Q: What does r2SCAN give for a Cd_Al center (site 2 of 2) in Ti₁₂NiAl₃ (space group P4/mmm) (1 in 6)?
A: The substitution energy is 1.21 eV.

Task: estimate the PBEsol result for a Ta_Zn center in kesterite-type Cu₂ZnSnS₄ (1 in 5).
Answer: substitution energy 1.39 eV

Task: estimate the r²SCAN+SOC result for a Ga_Si center (site 6 of 7) in Si₇C₃Ge₄ (space group P1) (1 in 14) (remark: doubtful: it includes the strain energy of another functional's geometry).
Answer: substitution energy -0.27 eV

Q: What does MACE-MPA-0 (machine-learned potential) give for Mo substituting for V in Ti2VCN2 (space group I4/mmm) (1 in 5)?
A: The substitution energy is 1.20 eV.

Q: What does PBEsol give for an As_Te center (site 2 of 3) in Mg₃Cd₂ZnTe₆ (space group P-4m2) (1 in 24) (remark: doubtful)?
A: The substitution energy is 1.70 eV.

Task: estimate the r²SCAN+SOC result for In substituting for Sb in Ca2Pd6Sb3 (space group P31m) (1 in 9) (remark: doubtful: it includes the strain energy of another functional's geometry).
Answer: substitution energy 0.70 eV

Q: What does PBEsol give for Sn substituting for As in Ca2ZnNAs (space group P4/mmm) (1 in 6)?
A: The substitution energy is 1.27 eV.

Q: What does r²SCAN+rVV10 give for a F_N center in CaRhN (space group P4/mmm) (1 in 8)?
A: The substitution energy is -1.60 eV.

Task: estimate the r²SCAN+SOC result for a C_B center in PdNi₂B (space group Cmcm) (1 in 6) (remark: doubtful: it includes the strain energy of another functional's geometry).
Answer: substitution energy 1.74 eV

Task: estimate the PET-OMat-S (machine-learned potential) result for S substituting for As in Cu2HfAs2 (space group P-3m1) (1 in 18).
Answer: substitution energy -0.30 eV

Q: What does r2SCAN give for Ag substituting for Ti in TiMoMn4 (space group F-43m) (1 in 4)?
A: The substitution energy is 1.91 eV.

Q: What does HSE06 give for Nb substituting for Pt in 1T-PtS2 (space group P-3m1) (1 in 9) (remark: doubtful: it includes the strain energy of another functional's geometry)?
A: The substitution energy is -0.94 eV.

Q: What does r2SCAN give for a Pb_Fe center (next to 4 Fe and 4 Si) in gupeiite (Fe₃Si) (1 in 24)?
A: The substitution energy is 3.69 eV.

Q: What does PBEsol give for a Zr_Ti center in ScTi₂Al₄ (space group I4/mmm) (1 in 8)?
A: The substitution energy is 0.22 eV.

Task: estimate the mBEEF result for a Zn_Au center in La₆AuGa (space group C2/m) (1 in 4) (remark: doubtful: it includes the strain energy of another functional's geometry).
Answer: substitution energy 1.07 eV

Task: estimate the r2SCAN result for a Cr_Ge center in A15 V₃Ge (1 in 8).
Answer: substitution energy 1.52 eV

Task: estimate the HSE06 result for a Rb_Cs center in CsYbCl₃ (space group R-3m) (1 in 7) (remark: doubtful: it includes the strain energy of another functional's geometry).
Answer: substitution energy 0.25 eV

Q: What does r2SCAN give for Sc substituting for Ca (next to 4 Ag and 4 Zn) in Ca3Ag2Zn (space group P4/mmm) (1 in 12)?
A: The substitution energy is -0.13 eV.

Q: What does MACE-MPA-0 (machine-learned potential) give for a Ni_Co center in C15 YbCo₂ (1 in 16)?
A: The substitution energy is -0.58 eV.

Q: What does WC give for a Ge_Ni center in awaruite (Ni₃Fe) (1 in 24) (remark: doubtful: it includes the strain energy of another functional's geometry)?
A: The substitution energy is -0.10 eV.

Q: What does PBEsol give for Hg substituting for Al (site 1 of 3) in WAl5 (space group P6322) (1 in 30)?
A: The substitution energy is 1.55 eV.

Q: What does LAK give for an Al_Ti center in TiS₂ (space group I4₁/amd) (1 in 8) (remark: doubtful: it includes the strain energy of another functional's geometry)?
A: The substitution energy is 2.39 eV.

Q: What does r2SCAN give for Ge substituting for S in zinc-blende BeS (space group F-43m) (1 in 27)?
A: The substitution energy is 5.95 eV.

Task: estimate the HSE06 result for a Mn_Co center (6-fold site) in Sc₃Co₂In₄ (space group P-6) (1 in 6) (remark: doubtful: it includes the strain energy of another functional's geometry).
Answer: substitution energy 0.50 eV